{"formula": "La3Ru", "sg": "Pnma", "xc": "r²SCAN", "real part ε_1 of the complex permittivity for 633 nm light": -3.9, "Im(ε) at 633 nm": 22}
{"formula": "C8H12Cl6N6O2Sn", "sg": "P-1", "xc": "r²SCAN+rVV10 shifted to the HSE06 gap", "index of refraction at 589 nm along a principal axis tilted 31° from b": 1.65, "589 nm refractive index along an indicatrix axis inclined at 51° to a": 1.85, "589 nm refractive index along an indicatrix axis inclined at 39° to a": 1.98}